According to RPBE on r2SCAN geometries, Mn dissolved in cubic RuTi in Pm-3m, cubic (rich limits set by the pure elements or spontaneous vacancies, ignoring other compounds) (remark: the same calculation in r2SCAN missed its lab check; this route is in doubt) has an equilibrium activation energy of diffusion by Ru vacancies, from its most stable site (Ru-rich) of 7.28 eV and an equilibrium activation energy of diffusion by Ru vacancies, from its most stable site (Ti-rich) of 4.95 eV.
At the RPBE on r2SCAN geometries level, Nb dissolved in cubic RuSi in Pm-3m, cubic (rich limits set by the pure elements or spontaneous vacancies, ignoring other compounds) (remark: the same calculation in r2SCAN missed its lab check; may not be converged with the cell's size; this route is in doubt) shows an equilibrium activation energy of diffusion by Ru vacancies, from its most stable site (Ru-rich) of 4.22 eV, an equilibrium activation energy of diffusion by Si vacancies, from its most stable site (Ru-rich) of 3.39 eV, an equilibrium activation energy of diffusion by Ru vacancies, from its most stable site (Si-rich) of 3.74 eV and an equilibrium activation energy of diffusion by Si vacancies, from its most stable site (Si-rich) of 4.79 eV.
According to PBEsol on r2SCAN geometries, Be dissolved in tetragonal Ru2Al3 in I4/mmm, tetragonal (rich limits set by the pure elements or spontaneous vacancies, ignoring other compounds) (remark: the same calculation in r2SCAN missed its lab check) has an equilibrium activation energy of diffusion by Ru vacancies, from its most stable site (Ru-rich) of 7.25 eV, an equilibrium activation energy of diffusion by Al vacancies, from its most stable site (Ru-rich) of 2.98 eV, an equilibrium activation energy of diffusion by Ru vacancies, from its most stable site (Al-rich) of 3.48 eV and an equilibrium activation energy of diffusion by Al vacancies, from its most stable site (Al-rich) of 4.79 eV.
According to optB86b-vdW on r2SCAN geometries, dissolved Hf in RuAl in Pm-3m (rich limits set by the pure elements or spontaneous vacancies, ignoring other compounds) (remark: the same calculation in r2SCAN missed its lab check; this route is in doubt) has an equilibrium activation energy of diffusion by Ru vacancies, from its most stable site (Ru-rich) of 5.70 eV, an equilibrium activation energy of diffusion by Al vacancies, from its most stable site (Ru-rich) of 5.69 eV, an equilibrium activation energy of diffusion by Ru vacancies, from its most stable site (Al-rich) of 2.55 eV and an equilibrium activation energy of diffusion by Al vacancies, from its most stable site (Al-rich) of 7.57 eV.